{"formula": "gaseous WOCl4(py)⁻", "case": "doublet, anion of: tetrachlorooxo(pyridine)tungsten", "xc": "ωB97X-D3(BJ)", "Hirshfeld spin population on each Cl atom": 0.05, "Hirshfeld α−β population summed over the C5H5N ligand": 0.01}